First-principles data

Compound & Case & Method & Remark & +2/0 trap level above the valence band edge of amorphous La2O3 [eV] \\
\hline
interstitial O near the interface of amorphous La2O3 on amorphous SiO2 & 5.3 Å into the amorphous La2O3 from interface 1, bonded to 3 La + 1 O at charge +2, bonded to 4 La at charge -2 & HISS & one site in one model; the same calculation in HSE06 missed its lab check & 1.74 \\